First-principles data

Compound & Symmetry & System & Functional & Remark & Result \\
\hline
RhZnSb & F-43m & neutral Zn vacancy, 24-atom cell, from the pure elements & DFT (r2SCAN) & - & formation energy 0.9 eV \\
Ba3Li2ZnCd3Ga6 & C2 & - & hybrid DFT (HSE06) & doubtful: it includes the strain energy of another functional's geometry & energy of mixing from BaZnCdGa2 and BaLiCdGa2 in the Imm2 structure -0.752 meV/atom \\
ordered Zr1.5Ti1.5Ir & No. 155 & - & PET-OMat-S (machine-learned potential) & doubtful: the cell is unstable against strain in DFT & bulk modulus 150 GPa \\
Al2BP2As & No. 119 & substitutional Sb on the P site, 1 in 18 & DFT (r2SCAN) & - & substitution energy 1.3 eV \\